HSE06 gives CaRh2Ge2 (space group I4/mmm) (remark: not checked against measurements) a ballistic conductance per area (across the (001) plane) of 0.490 ×10¹⁵ S/m², a ballistic conductance per area (across the (100) plane) of 0.359 ×10¹⁵ S/m², a ballistic conductance per area (across the (110) plane) of 0.357 ×10¹⁵ S/m², a ballistic conductance per area (across the (101) plane) of 0.386 ×10¹⁵ S/m², a ballistic conductance per area (across the (111) plane) of 0.367 ×10¹⁵ S/m² and a ballistic conductance per area (mean over all planes) of 0.403 ×10¹⁵ S/m².
HSE06 predicts that CaCo2Si2 (space group I4/mmm) (r2SCAN structure) has a ballistic conductance per area (across the (001) plane) of 0.552 ×10¹⁵ S/m², a ballistic conductance per area (across the (100) plane) of 0.409 ×10¹⁵ S/m², a ballistic conductance per area (across the (110) plane) of 0.400 ×10¹⁵ S/m², a ballistic conductance per area (across the (101) plane) of 0.440 ×10¹⁵ S/m² and a ballistic conductance per area (across the (111) plane) of 0.411 ×10¹⁵ S/m².
PBEsol predicts that Al2CuMg (space group Cmcm) (r2SCAN structure, axes a < c < b) has a ballistic conductance per area (across the (001) plane) of 0.674 ×10¹⁵ S/m², a ballistic conductance per area (across the (100) plane) of 0.627 ×10¹⁵ S/m², a ballistic conductance per area (across the (010) plane) of 0.497 ×10¹⁵ S/m², a ballistic conductance per area (across the (110) plane) of 0.625 ×10¹⁵ S/m², a ballistic conductance per area (across the (101) plane) of 0.676 ×10¹⁵ S/m² and a ballistic conductance per area (across the (011) plane) of 0.647 ×10¹⁵ S/m².
HSE06 predicts that LuNi2Ge2 (space group I4/mmm) (remark: not checked against measurements) has a ballistic conductance per area (across the (001) plane) of 0.819 ×10¹⁵ S/m², a ballistic conductance per area (across the (100) plane) of 0.647 ×10¹⁵ S/m², a ballistic conductance per area (across the (110) plane) of 0.624 ×10¹⁵ S/m², a ballistic conductance per area (across the (101) plane) of 0.691 ×10¹⁵ S/m², a ballistic conductance per area (across the (111) plane) of 0.647 ×10¹⁵ S/m² and a ballistic conductance per area (mean over all planes) of 0.716 ×10¹⁵ S/m².
r²SCAN with spin–orbit coupling predicts that ZrCuSiAs (space group P4/nmm) (r2SCAN structure) has a ballistic conductance per area (across the (001) plane) of 0.141 ×10¹⁵ S/m², a ballistic conductance per area (across the (100) plane) of 0.288 ×10¹⁵ S/m², a ballistic conductance per area (across the (110) plane) of 0.254 ×10¹⁵ S/m², a ballistic conductance per area (across the (101) plane) of 0.276 ×10¹⁵ S/m² and a ballistic conductance per area (across the (111) plane) of 0.249 ×10¹⁵ S/m².
PBEsol gives Zr3Al3C5 (space group P63/mmc) (r2SCAN structure) a ballistic conductance per area (across the (0001) plane) of 0.0408 ×10¹⁵ S/m², a ballistic conductance per area (across the (10-10) plane) of 0.288 ×10¹⁵ S/m², a ballistic conductance per area (across the (11-20) plane) of 0.290 ×10¹⁵ S/m² and a ballistic conductance per area (across the (10-11) plane) of 0.286 ×10¹⁵ S/m².
r²SCAN with spin–orbit coupling predicts that La3Pd4Si4 (space group Immm) (r2SCAN structure, axes a < b < c) has a ballistic conductance per area (across the (001) plane) of 0.286 ×10¹⁵ S/m², a ballistic conductance per area (across the (100) plane) of 0.512 ×10¹⁵ S/m², a ballistic conductance per area (across the (010) plane) of 0.458 ×10¹⁵ S/m², a ballistic conductance per area (across the (110) plane) of 0.484 ×10¹⁵ S/m², a ballistic conductance per area (across the (101) plane) of 0.511 ×10¹⁵ S/m² and a ballistic conductance per area (across the (011) plane) of 0.455 ×10¹⁵ S/m².
r²SCAN with spin–orbit coupling gives CaCu2Si2 (space group I4/mmm) (remark: not checked against measurements) a ballistic conductance per area (across the (001) plane) of 0.677 ×10¹⁵ S/m², a ballistic conductance per area (across the (100) plane) of 0.562 ×10¹⁵ S/m², a ballistic conductance per area (across the (110) plane) of 0.555 ×10¹⁵ S/m², a ballistic conductance per area (across the (101) plane) of 0.590 ×10¹⁵ S/m², a ballistic conductance per area (across the (111) plane) of 0.569 ×10¹⁵ S/m² and a ballistic conductance per area (mean over all planes) of 0.609 ×10¹⁵ S/m².
HSE06 predicts that PtPb2 (space group I4/mcm) (r2SCAN structure) has a ballistic conductance per area (across the (001) plane) of 0.461 ×10¹⁵ S/m², a ballistic conductance per area (across the (100) plane) of 0.609 ×10¹⁵ S/m², a ballistic conductance per area (across the (110) plane) of 0.606 ×10¹⁵ S/m², a ballistic conductance per area (across the (101) plane) of 0.526 ×10¹⁵ S/m² and a ballistic conductance per area (across the (111) plane) of 0.548 ×10¹⁵ S/m².
HSE06 predicts that BaAl2Si2 (space group Pnma) (r2SCAN structure, axes b < a < c) (remark: its Fermi surface is small, so slight doping could change this greatly) has a ballistic conductance per area (across the (111) plane) of 0.0320 ×10¹⁵ S/m².
r2SCAN predicts that Sc3NiC4 (space group Immm) (r2SCAN structure, axes a < b < c) has a ballistic conductance per area (across the (001) plane) of 0.136 ×10¹⁵ S/m², a ballistic conductance per area (across the (100) plane) of 0.337 ×10¹⁵ S/m², a ballistic conductance per area (across the (010) plane) of 0.285 ×10¹⁵ S/m², a ballistic conductance per area (across the (110) plane) of 0.315 ×10¹⁵ S/m², a ballistic conductance per area (across the (101) plane) of 0.328 ×10¹⁵ S/m² and a ballistic conductance per area (across the (011) plane) of 0.273 ×10¹⁵ S/m².
LAK predicts that La4C2Br5 (space group Immm) (r2SCAN structure, axes a < b < c) (remark: without dispersion, so weakly bound layers or chains may lie too far apart) has a ballistic conductance per area (across the (111) plane) of 0.173 ×10¹⁵ S/m².
r2SCAN predicts that NbIr (space group Pmma) (remark: not checked against measurements; the lattice has imaginary phonons at 295 K in one or more functionals) has a ballistic conductance per area (across the (111) plane) of 0.996 ×10¹⁵ S/m² and a ballistic conductance per area (mean over all planes) of 0.901 ×10¹⁵ S/m².
HSE06 predicts that Rb2Au3 (space group Immm) (r2SCAN structure, axes a < b < c) has a ballistic conductance per area (across the (001) plane) of 0.106 ×10¹⁵ S/m², a ballistic conductance per area (across the (100) plane) of 0.257 ×10¹⁵ S/m², a ballistic conductance per area (across the (010) plane) of 0.267 ×10¹⁵ S/m², a ballistic conductance per area (across the (110) plane) of 0.306 ×10¹⁵ S/m², a ballistic conductance per area (across the (101) plane) of 0.249 ×10¹⁵ S/m² and a ballistic conductance per area (across the (011) plane) of 0.252 ×10¹⁵ S/m².
HSE06 gives Ba2Cd3Bi4 (space group Cmce) (r2SCAN structure, axes a < c < b) (remark: without dispersion, so weakly bound layers or chains may lie too far apart) a ballistic conductance per area (across the (001) plane) of 0.125 ×10¹⁵ S/m², a ballistic conductance per area (across the (100) plane) of 0.283 ×10¹⁵ S/m², a ballistic conductance per area (across the (010) plane) of 0.0792 ×10¹⁵ S/m², a ballistic conductance per area (across the (110) plane) of 0.265 ×10¹⁵ S/m², a ballistic conductance per area (across the (101) plane) of 0.246 ×10¹⁵ S/m² and a ballistic conductance per area (across the (011) plane) of 0.118 ×10¹⁵ S/m².
r2SCAN gives Hf6PtAl2 (space group P-62m) (r2SCAN structure) a ballistic conductance per area (across the (0001) plane) of 0.884 ×10¹⁵ S/m², a ballistic conductance per area (across the (10-10) plane) of 0.233 ×10¹⁵ S/m², a ballistic conductance per area (across the (11-20) plane) of 0.233 ×10¹⁵ S/m² and a ballistic conductance per area (across the (10-11) plane) of 0.807 ×10¹⁵ S/m².